Simulation summary

formula  symmetry  functional  volume [Å³ per atom]
Cs7 F11 Fe2  I4/mmm, No. 139  r²SCAN+U  21.7
Bi1 Cs6 Sb1  P-6, No. 174  PBE  68.8
Ba3Nb4O12  P4mm  r2SCAN  14.0
CrCoB2  Pmmn  PBE  8.1
Ag1 Rb1 Te1  Pmma, No. 51  r2SCAN  37.7
MnCoGe4  Aea2  r2SCAN  15.6
Cd1 Cl4 Li2  Imma, No. 74  r²SCAN+rVV10  21.1
TeOBr2Cl2  P1  optB86b-vdW  28.3
Fe3 Si2 Te6  P-31c, No. 163  r2SCAN  26.3
CsMnO2  I-42d  r2SCAN  18.7
Ba2 Ni1 O6 Ta1  R3m, No. 160  r2SCAN  13.8
B2 Lu1 Pt3  P6/mmm, No. 191  PBE  14.1